Simulation summary

[DFT-r2SCAN] monoclinic LaPtNbO6 (No. 7): crystal density = 7.49 g/cc, E_compound − E_competing phases = 55 meV atom⁻¹, cohesive energy = 6.11 eV per atom